Calculated properties

H_i near the amorphous SiO₂/amorphous InGaZnO₄ interface, model 2, site in a-InGaZnO₄ at 3.5 Å from interface no. 2, bound to 1 O in the +1 state and to 1 Ga plus 1 In in the -1 state
functional: r2SCAN
remark: one site in one model; one charge is only metastable; a charge may be bound only by the small cell; its depth differs with its charge; the same calculation in HSE06 missed its lab check
(+1/0) charge transition level above the a-InGaZnO₄ VBM: 5.07 eV

O vacancy with added H near the amorphous Al₂O₃/amorphous InGaZnO₄ interface, d_int = 0.6 Å (in a-Al₂O₃, from interface #1)
functional: TASK
remark: one site in one model; the passivant doesn't stay bonded at the defect; its depth differs with its charge; the same calculation in HSE06 missed its lab check
(+3/+1) charge transition level above the a-InGaZnO₄ VBM: 2.44 eV

an O vacancy with added S near the interface of amorphous HfO2 on amorphous InGaZnO4, 0.8 Å into the amorphous InGaZnO4 from interface 1
functional: r2SCAN
remark: one site in one model; the glass itself may hold the carrier; the passivant doesn't stay bonded at the defect; includes a wider rearrangement of the stack; the same calculation in HSE06 missed its lab check
(+4/+2) charge transition level above the a-InGaZnO₄ VBM: 1.42 eV